At the RPBE//rev-vdW-DF2 level, Ni(iPr-amd)2 adsorbed on Ni/Si-terminated NiSi(111) precovered with 2.6 Si per nm² (1.54 nm² cell, iPr-amd: N,N'-diisopropylacetamidinate) (remark: the same calculation in rev-vdW-DF2 missed its lab check on clean surfaces; the surface itself rearranges; the layer rearranges into a higher form than its reference, and a lower one may exist; it binds differently on the clean surface) shows a change in adsorption energy relative to the clean surface (positive = weaker binding) of -0.16 eV.
At the optB88-vdW//rev-vdW-DF2 level, Ni(CO)4 adsorbed on Al/Ni-terminated NiAl(110) precovered with 5.3 CH3 per nm² (0.94 nm² cell) (remark: the same calculation in rev-vdW-DF2 missed its lab check on clean surfaces; the layer rearranges into a lower form than its reference; it binds differently on the clean surface) shows a change in adsorption energy relative to the clean surface (positive = weaker binding) of -0.04 eV.